According to PET-OMat-S (machine-learned potential), the (001) monoclinic N3 Y2 Zr2 surface (C2/m) (16.6 Å thick layer) has a surface energy of 1.3 J/m2.